Calculated properties

Zn substituting for Cu (next to 3 In and 6 Y) in YCuIn (space group P31m) (1 in 9) was studied in r2SCAN meta-GGA, where its mean distance from the doped site to its 9 nearest neighbours equals 2.969 Å and its change in volume per atom equals 0.726 %. Within BLYP, a W substitutional on Cu in delafossite YCuO₂ (space group #166) (1 in every 13 substituted) is found to have a net spin moment of the cell of 0.999 μB and a largest spin moment on one atom of 0.570 μB. Within RS-DDH, Ga₃Al₂As₅ (space group #8) is found to have a theoretical widest gap near the Fermi level of 1.430 eV and a theoretical gap between filled and empty levels of 1.430 eV. In the lab, Al0.40Ga0.60As (alloy, F-43m) shows a band gap of 1.92 eV (film, 296 K, band-edge photoluminescence peak energy, composition by AES). HfZn3Al2Ga (space group C2/m) was studied in DFT (PBEsol), where its volume equals 17.5 Å³ per atom. Within DFT-LDA, the (001) surface of YScN2 (space group I41/amd) (7.0 Å film) is found to have a surface energy of 1.33 J/m². W₃MoGe₂Si₆ (space group #12) was studied in HSEsol, where its density of states within about 0.4 eV of the Fermi level equals 0.079 states/eV per atom. Within DFT-LDA, Ta₂Ru₃Pd₃ (space group #47) is found to have a density of states within about 0.4 eV of the Fermi level of 0.748 states/eV per atom. TaN (space group I41md) was studied in DD-RSH-CAM+SOC (remark: doubtful: the k-points may have missed a band edge, or a crossing of bands), where its theoretical widest gap near the Fermi level equals 0.719 eV and its theoretical gap between filled and empty levels equals 0.719 eV. In experiments on TaN (ε, hexagonal, P-62m), the band gap is 0 eV (a metal, no gap). Within MACE-MPA-0 (machine-learned potential), a Fe substitutional on Sn (next to 6 Te) in ZrSnS₂Te₂ (space group #156) (1 in every 8 substituted) (remark: doubtful: it includes the strain energy of another functional's geometry) is found to have a substitution energy of -0.40 eV. Within r2SCAN meta-GGA, the (100) Co₂NiB surface (space group #82) (slab thickness = 8.4 Å) is found to have a density of states within about 0.2 eV of the Fermi level of 0.581 states/eV per atom, a spin polarisation near the Fermi level of -41.11 % and a largest spin moment on one atom of 1.943 μB. A S substitutional on Te (site 2 of 3) in VPt₃Se₅Te₃ (space group #156) (1 in every 9 substituted) was studied in rVV10, where its density of states within about 0.4 eV of the Fermi level equals 0.404 states/eV per atom, its spin polarisation near the Fermi level equals 42.98 %, its net spin moment of the cell equals 4.371 μB and its largest spin moment on one atom equals 1.623 μB. An Au substitutional on Ru in Nb₆MoRu (space group #139) (1 in every 4 substituted) was studied in optB86b-vdW (remark: doubtful: it includes the strain energy of another functional's geometry), where its substitution energy equals 0.88 eV. Within r2SCAN meta-GGA, a neutral Cl interstitial in CsFeCl4 (space group Pnma) (24-atom cell) is found to have a largest shift of a host atom of 1.655 Å. Within HSE06 hybrid DFT, a neutral Nb monovacancy (14-fold site) in Nb₈V (space group #139) (27 atoms per supercell) is found to have a density of states within about 0.4 eV of the Fermi level of 1.124 states/eV per atom. AlIn₂GaTeSeS₂ (space group #6) was studied in AM05 (remark: doubtful: the cell and its end members may not have kept one structure), where its energy of mixing from In3GaTeSeS2 and Al3GaTeSeS2 in the Pm structure equals 15.50 meV/atom. Within vdW-DF-cx, Sn substituting for Si in Fe4IrCoSi2 (space group P-4m2) (1 in 8) (remark: doubtful: it includes the strain energy of another functional's geometry) is found to have a substitution energy of 1.78 eV.